| crystal | functional | remark | dissociation energy at 0 K [eV] |
|---|---|---|---|
| the gas-phase dissociation TeH(OSiMe3)⁻ → Te(OSiMe3)⁻ + H | ωB97M-V//ωB97X-D3(BJ) | not checked against measurements | 1.62 |
| removal of one neutral bromine atom from GeBr₄⁺ in vacuum to leave GeBr₃⁺ | ωB97M-V//ωB97X-D3(BJ) | not checked against measurements | 0.82 |